r²SCAN+rVV10 gives the etch step *NiCl + *Cl → NiCl2(g) (the Ni is an adatom, and takes Cl from the terrace) on NiAl(110) with a terrace Cl coverage of 6.5 nm⁻² (simulation cell with a 0.92 nm² cross-section parallel to the surface) (remark: not checked against measurements; a structure isn't fully relaxed; the open-shell product is less sure) an energy change on desorption of the gaseous product of 2.63 eV and an energy to desorb the gaseous product from its lowest-energy adsorbed form found of 2.93 eV. ωB97X-D3(BJ) predicts that the transition state for the gas-phase protolysis reaction SiCl4 + CH3CH(CH3)OH → SiCl3OCH(CH3)2 + HCl (singlet PES) has an imaginary frequency magnitude of 263 cm⁻¹ and a Hirshfeld charge of the first reactant fragment of -0.26 e. DFT-r2SCAN predicts that an In atom (bonded to 6 O; 3.72 Å from the defect) at an O vacancy holding one H (charge +1; as H on metal; the missing O was bonded to 3 In; nearest metals In at 2.0 Å, In at 2.3 Å, In at 2.5 Å, Zn at 3.6 Å and In at 3.7 Å) in a-InGaZnO (In:Ga:Zn = 3:1:2) (remark: not checked against measurements; a learned potential made the glass; without the cell's charged background, about 0.2 eV higher per unit of positive charge; with the core hole its sign may differ) has an In 1s binding energy shift in the initial-state approximation, relative to the In mean in the pristine film of 0.12 eV and an In 1s binding energy shift in the initial-state approximation, relative to the same atom without the defect of 0.15 eV. DFT-HSE06 predicts that an O vacancy with added F near the interface of La-doped HfO2/SiO2 on Si(001) (0.2 Å into the amorphous HfO2 from interface 2, the first interface of SiO2 with HfO2) (remark: one site in one model; includes a wider rearrangement of the stack; a lower structure may be missing; not checked against measurements) has a F detachment energy to a free atom (electron chemical potential at the Si valence band top, positive if bound) of 3.96 eV, an E_b vs. free F atom (E_F at Si midgap, positive if bound) of 4.52 eV and a F binding energy with respect to the isolated atom, Fermi energy at the conduction-band edge of Si (positive if binding is favourable) of 5.09 eV. a collision-limit estimate on ωB97M-V//PBE0-D3(BJ) with Lindemann falloff gives the gas-phase reaction MoCl4 → MoCl3 + Cl (remark: not checked against measurements) a common logarithm of an upper bound to k in s⁻¹ at 300 °C, N2 bath gas at 100 Pa of -13.3. r²SCAN+rVV10//rev-vdW-DF2 predicts that the reaction MeCpH* → (MeCp)* + H* on Ru(0001) (MeCpH: 1-methylcyclopentadiene) (remark: the same calculation in rev-vdW-DF2 missed its lab check) has a reaction barrier measured from the adsorbed reactant of 0.28 eV and an energy of the activated complex relative to the reactant in the gas phase of -2.50 eV. HSE06 on r²SCAN geometries predicts that an O atom (neighbours Ga at 1.82 Å (which has 3 O), Zn at 1.87 Å (4 O), Zn at 1.95 Å (4 O); 3.23 Å from the defect) at an O vacancy holding one H (charge 0; as H on metal; the missing O was bonded to 1 Ga and 3 Zn; nearest metals Zn at 1.8 Å, Ga at 1.8 Å, Zn at 2.9 Å, Zn at 3.4 Å and Zn at 3.4 Å) in a-InGaZnO (In:Ga:Zn = 1:1:2) (remark: not checked against measurements; a learned potential made the glass; this form is never the stable one in HSE06) has an isotropic component of the ¹⁷O hyperfine tensor of -45.3 MHz, a smallest-magnitude ¹⁷O A-tensor principal component of -27.7 MHz, an intermediate-magnitude principal component of the oxygen-17 hyperfine interaction of -28.3 MHz and a largest-magnitude principal component of the oxygen-17 hyperfine interaction of -79.8 MHz. HSE06 on r²SCAN geometries gives a Ga atom (bonded to 4 O; 2.70 Å from the defect) at an O vacancy holding two H (charge 0; as two H on metals; the missing O was bonded to 2 Ga and 2 Zn; nearest metals Ga at 1.9 Å, Zn at 2.3 Å, Zn at 2.7 Å, Zn at 3.0 Å and Ga at 3.0 Å) in amorphous Ga-Zn oxide (Ga:Zn = 1:1) (remark: such values missed their lab check; a learned potential made the glass) a ⁷¹Ga quadrupole coupling C_Q (eQV_zz/h) of 12.2 MHz.